crystal & space group & system & theory & remark & surface energy per unit area [J/m2] \\
\hline
(401) Cd2In6Sn2AsP9 surface & #5 & - & r²SCAN+rVV10 & - & 0.88 \\
Ag2AuGe & Pmm2 & (010) surface & r²SCAN & perhaps lowered by a distortion & 0.70 \\
(100) Mn2BeB surface & #38 & - & r²SCAN & - & 2.62 \\
Y2Zr3Rh2 & C2/c & (001) surface & r²SCAN & - & 1.36 \\
(40-41) Na3Au5S4 surface & #166 & - & r²SCAN & - & 0.44 \\
(11-20) InGaTeSe surface & #160 & - & r²SCAN & - & 0.59 \\
(010) LaInSe2 surface & #38 & - & r²SCAN+rVV10 & - & 0.82 \\
(001) Sc4SbSeI4 surface & #10 & - & r²SCAN & - & 0.03 \\
LiNiPO4 & Imma & (001) surface, another cut & r²SCAN+U & may be polar & 1.81 \\
(321) Lu2Sc2C3 surface & #199 & - & r²SCAN & may be polar & 1.82 \\
(100) NbCoPb surface & #216 & no spin & r²SCAN & - & 1.92 \\
(01-11) actinium(III) oxide surface & #164 & - & r²SCAN & - & 0.71 \\
(100) PaOs3B surface & #221 & - & r²SCAN+rVV10 & - & 3.08 \\
(100) LaAsS surface & #62 & - & r²SCAN+D4 & - & 0.64 \\
(112) BaLa2Se4 surface & #122 & - & r²SCAN & - & 0.63 \\
(3-1-21) Sr2ZnTaO6 surface & #148 & - & r²SCAN+D3 & - & 1.05 \\
cubic BaTiO3 & Pm-3m & (100) surface & r²SCAN & - & 1.14 \\
ZrBeB & P63/mmc & (10-13) surface & r²SCAN & - & 2.67 \\
(100) CoPt surface & #51 & - & r²SCAN & - & 1.86 \\
(110) MgAl2SiP4 surface & #121 & - & r²SCAN+rVV10 & - & 1.10 \\
BiSnSbO6 & P312 & (11-22) surface & r²SCAN & - & 0.95 \\
(111) NdLuSc2O6 surface & #73 & - & r²SCAN & - & 0.92 \\
(01-12) PdGaO2 surface & #166 & - & r²SCAN & - & 1.04 \\
(110) NaCoPtO4 surface & #74 & no spin & r²SCAN & - & 1.28 \\
Pt8Si3B & Cm & (111) surface & r²SCAN & - & 1.54 \\
Tb2MnO4(PO4) & #119 & (100) surface plane & r²SCAN+rVV10 & - & 0.83 \\
(101) ZnB2Se4 surface & #121 & - & r²SCAN+rVV10 & - & 0.25 \\
(11-20) CrSi2-type tantalum digermanide surface & - & - & r²SCAN & - & 1.62 \\
(021) Be2B3C2N7 surface & #8 & - & r²SCAN+rVV10 & - & 0.97 \\
(110) Cd3Ge3Mo2O12 surface & #230 & - & r²SCAN+U & - & 1.17 \\
(001) LuTiTaO6 surface & #33 & - & r²SCAN & - & 1.38 \\
(115) Nb2Ni surface & #69 & no spin & r²SCAN & - & 2.57 \\